Computed values

Formula & System & Method & Remark & Lower limit of log10 of the uptake-rate ratio Cu(111)/SiOCH at 150 °C & Lower limit of log10 of the uptake-rate ratio Cu(111)/SiOCH at 250 °C & Lower limit of log10 of the uptake-rate ratio Cu(111)/SiOCH at 350 °C & Upper limit of the log10 uptake-rate ratio Cu(111)/SiOCH at 150 °C & Upper limit of the log10 uptake-rate ratio Cu(111)/SiOCH at 250 °C & Upper limit of the log10 uptake-rate ratio Cu(111)/SiOCH at 350 °C \\
\hline
Cu(111) (bare) versus SiOCH, represented by methylated amorphous SiO$_{2}$ with 2.8 Si–CH$_{3}$ and 1.4 OH per nm² & initial uptake of AlCl3 after the inhibitor (dimethylamino)trimethylsilane (100 Pa; a full layer wherever it stays), precursor at 10 Pa & transition-state theory on rev-vdW-DF2//r2SCAN+rVV10 (no better than guessing on published processes) & this method missed its lab check on sticking probabilities; first steps on ideal surfaces, not a film's selectivity; one patch of a glass that a learned potential made; the limits are for a further step that takes 1 s or no time; the slab may have a lower form; this approach missed its lab check on selectivity; uptake on Cu(111) may be too high & 5.0 & 2.0 & -0.1 & 8.7 & 8.0 & 7.5 \\